Simulation summary

Rh [Fm-3m], I–vacancy complex, vacancies in equilibrium, under 1 bar of I2, if no compound forms; PBEsol on rescaled r2SCAN geometries (remark: not checked against measurements); common logarithm of the equilibrium I-to-host atom ratio in solid solution at 100 °C: -34.3; common logarithm of the equilibrium I-to-host atom ratio in solid solution at 400 °C: -21.1; common logarithm of the equilibrium I-to-host atom ratio in solid solution at 800 °C: -14.8
Cu [Fm-3m], I_i defect, I takes a site of Cu and pushes that atom out, under 1 bar each of HI and H2, if no compound forms; RPBE on rescaled r2SCAN geometries (remark: not checked against measurements; the small cell strains the interstitial, raising its energy); common logarithm of the equilibrium I-to-host atom ratio in solid solution at 100 °C: -81.6; common logarithm of the equilibrium I-to-host atom ratio in solid solution at 400 °C: -47.0; common logarithm of the equilibrium I-to-host atom ratio in solid solution at 800 °C: -30.8
Ir [Fm-3m], I trapped at a vacancy, vacancies in equilibrium, under 1 bar each of HI and H2, if no compound forms; r2SCAN+rVV10 on rescaled r2SCAN geometries (remark: not checked against measurements); common logarithm of the equilibrium I-to-host atom ratio in solid solution at 100 °C: -68.7; common logarithm of the equilibrium I-to-host atom ratio in solid solution at 400 °C: -40.2; common logarithm of the equilibrium I-to-host atom ratio in solid solution at 800 °C: -26.9